Relaxed structures from a DFT study of these cases:
- bulk polar (Pca21) Hf0.5Zr0.5O2; ordered alloy, stress-free
- bulk hcp Ru; stress-free
- a shorted capacitor of polar (Pca21) Hf0.5Zr0.5O2 (111) between Ru(0001) electrodes; 6 cation planes thick, ordered alloy, hcp Ru strained to fit the film, abrupt single-domain model

They can include metastable forms, forms that only their symmetry keeps from distorting, and reference structures, such as a clean host or a free molecule. Many lattices were held, and may come from another functional. Learned potentials proposed many of the starting structures, and made any amorphous part.

A periodic stack of film and electrode (10 Hf, 44 O, 42 Ru, 4 Sr and 10 Zr atoms), relaxed in r2SCAN+rVV10 with its third lattice vector free:
110
Lattice="-3.4862 6.227 0 -7.2698 0 0 2.4446 1.2547 31.2946" pbc="T T T"
Hf -8.958 3.237 0.136
O -3.525 2.01 0.465
O -6.945 2.952 0.938
O -9.044 5.4 0.897
O -0.653 0.412 1.683
O -4.599 3.779 1.899
O -6.819 6.24 2.044
O -1.87 3.218 2.235
O -5.483 1.186 2.746
Hf -3.564 2.058 2.726
Zr -7.292 2.111 2.87
Zr -8.678 5.293 2.966
Hf -5.177 5.363 3.057
O -6.947 4.127 3.475
O -1.769 1.226 3.784
O -3.231 5.119 3.851
O -4.11 2.55 4.609
O -8.081 5.867 4.923
O -6.838 2.138 5.049
O -5.359 5.344 5.186
O -1.705 3.314 5.657
Hf -7.026 4.168 5.713
Zr -3.509 4.237 5.805
Zr -1.416 1.183 5.903
Hf -5.169 1.263 6.004
O -3.166 6.242 6.416
O -5.226 3.353 6.735
O -3.227 1.024 6.812
O -7.607 4.688 7.566
O -0.835 1.747 7.875
O -3.041 4.266 8.011
O -5.356 1.236 8.127
O -5.184 5.429 8.626
Hf -3.221 6.289 8.66
Zr -4.87 3.313 8.835
Zr -6.976 6.359 8.782
Hf -1.387 3.389 8.958
O -3.198 2.125 9.388
O -6.704 3.152 9.655
O -8.634 5.485 9.749
O -0.288 0.518 10.508
O -4.433 3.809 10.9
O -1.546 3.246 11.05
O -6.41 6.451 11.194
Zr -6.923 2.237 11.561
Hf -3.27 2.279 11.679
O -5.142 1.334 11.834
Zr -8.215 5.426 11.945
Hf -4.714 5.505 12.07
O -6.714 4.015 12.542
O -2.793 5.101 12.549
O -0.813 1.362 12.974
O -3.306 2.505 13.639
O -4.933 5.262 14.048
O -8.03 5.83 13.971
Sr -1.264 3.482 14.472
Sr -2.93 6.309 14.788
Sr -5.166 3.2 14.93
Sr -6.291 6.817 15.021
O 0.111 2.163 15.807
Ru 0.171 2.142 17.83
Ru -1.905 3.948 17.938
Ru -6.476 4.856 17.93
Ru -8.5 6.546 17.918
Ru -2.478 1.26 17.97
Ru -4.402 3.036 17.959
Ru -3.929 5.641 17.95
Ru -6.041 3.308 19.94
Ru -2.824 6.882 19.937
Ru -4.004 1.521 19.979
Ru -1.351 2.428 19.957
Ru -3.399 4.206 19.969
Ru -8.054 5.1 19.97
Ru -5.452 5.978 19.989
Ru -2.433 1.251 22.075
Ru 0.188 2.133 22.063
Ru -4.487 3.027 22.065
Ru -1.843 3.911 22.067
Ru -6.512 4.792 22.072
Ru -3.877 5.706 22.071
Ru -8.555 6.581 22.068
Ru -3.996 1.528 24.201
Ru -1.354 2.427 24.195
Ru -6.037 3.317 24.21
Ru -3.407 4.201 24.188
Ru -0.782 5.106 24.214
Ru -5.447 5.971 24.205
Ru -2.81 6.879 24.223
Ru -2.419 1.253 26.281
Ru 0.174 2.127 26.345
Ru -4.479 3.026 26.285
Ru -1.85 3.918 26.283
Ru -6.527 4.79 26.336
Ru -3.866 5.684 26.31
Ru -1.271 6.587 26.366
Ru -3.889 1.622 28.323
Ru -1.363 2.402 28.311
Ru -3.378 4.202 28.278
Ru -5.415 5.954 28.287
Ru -6.015 3.256 28.35
Ru -0.834 5.088 28.397
Ru -2.89 6.839 28.429
O -5.381 5.714 30.253
O -3.207 2.333 30.44
O 1.356 2.884 30.396
O -0.854 5.449 30.506
O -3.028 6.602 30.803
Hf -1.098 7.453 31.13
Zr -2.757 4.446 31.176
Zr -4.907 7.469 31.205

A periodic stack of film and electrode (10 Hf, 44 O, 42 Ru, 4 Sr and 10 Zr atoms), relaxed in r2SCAN+rVV10 with its third lattice vector free:
110
Lattice="-3.4862 6.227 0 -7.2698 0 0 3.5692 -1.5912 31.3217" pbc="T T T"
O -7.169 2.394 0.659
O -8.542 5.506 0.708
O -4.895 5.45 1.119
O -5.021 2.789 2.225
O -8.983 3.399 2.212
O -3.452 0.515 2.439
O -6.706 0.454 2.563
Zr -7.068 2.423 2.698
Zr -8.637 5.43 2.781
Hf -3.292 2.458 3.119
Hf -5.091 5.656 3.078
O -6.793 4.367 3.456
O -1.487 1.374 3.792
O -3.39 4.559 3.794
O -3.923 2.338 4.959
O -8.284 5.863 4.964
O -6.728 2.299 5.132
O -5.338 5.492 5.281
Hf -7.033 4.293 5.723
O -1.686 3.373 5.792
Zr -3.537 4.297 5.891
Zr -1.422 1.295 5.966
Hf -5.199 1.271 6.133
O 0.271 0.082 6.512
O -5.198 3.439 6.842
O -3.214 0.949 6.955
O -7.566 4.668 7.679
O -0.837 1.784 7.991
O -3.032 4.312 8.101
O -5.375 1.282 8.25
Hf 0.229 0.096 8.749
O -5.178 5.461 8.765
Zr -3.501 0.145 8.85
Zr -4.891 3.353 8.93
Hf -1.374 3.432 9.034
O -3.172 2.177 9.487
O -8.717 5.514 9.807
O -6.699 3.179 9.886
O -0.322 0.582 10.658
O -4.277 3.943 10.916
O -3.036 0.161 11.068
O -1.557 3.404 11.197
O -5.18 1.349 11.679
Hf -3.237 2.213 11.664
Zr -7 2.265 11.788
Zr -8.362 5.456 11.897
Hf -4.844 5.53 12.026
O -6.606 4.282 12.485
O -1.485 1.414 12.768
O -2.896 5.373 12.874
O -3.897 2.841 13.472
O -4.187 -0.163 13.876
O -6.581 2.252 13.967
O -1.536 -0.666 14.23
O -1.35 3.571 14.581
Hf -6.715 4.318 14.633
Zr -1.06 1.356 14.839
Zr -3.231 4.338 14.776
Hf -4.874 1.427 14.866
O 0.741 0.199 15.464
O -2.957 1.69 15.57
O -5.032 3.45 15.601
Ru -5.932 0.456 17.523
Ru -3.141 1.418 17.591
Ru -0.599 2.363 17.637
Ru -5.254 3.261 17.623
Ru -7.312 4.964 17.62
Ru -1.184 -0.363 17.656
Ru -2.582 4.099 17.685
Ru -4.777 1.696 19.603
Ru 1.927 -0.953 19.678
Ru -2.741 -0.084 19.66
Ru -0.11 0.831 19.652
Ru -2.139 2.582 19.68
Ru -6.813 3.504 19.682
Ru -4.17 4.375 19.679
Ru -1.177 -0.361 21.762
Ru 1.44 0.533 21.761
Ru -3.232 1.41 21.754
Ru -0.591 2.305 21.765
Ru -5.245 3.181 21.761
Ru -2.621 4.08 21.774
Ru -7.29 4.972 21.779
Ru 1.919 -0.956 23.921
Ru -2.716 -0.081 23.889
Ru -0.107 0.808 23.903
Ru -4.773 1.69 23.894
Ru -2.142 2.591 23.903
Ru -6.802 3.469 23.911
Ru -4.187 4.377 23.893
Ru -3.769 -1.249 26.01
Ru -1.159 -0.357 26.025
Ru 1.43 0.539 26.034
Ru -3.208 1.407 25.982
Ru -0.602 2.274 26.013
Ru -5.231 3.19 26.003
Ru -2.655 4.076 25.987
Ru 1.969 -1.025 28.021
Ru -2.721 -0.055 28.028
Ru -4.664 1.709 28.007
Ru -6.824 3.511 28.041
Ru -4.274 4.321 28.046
Ru -0.085 0.774 28.141
Ru -2.156 2.655 28.054
O -1.162 3.776 29.571
O 0.066 0.733 30.183
Sr -5.316 1.896 30.958
Sr 0.401 -1.351 31.168
Sr -3.392 -1.324 31.177
Sr -1.671 1.86 31.197
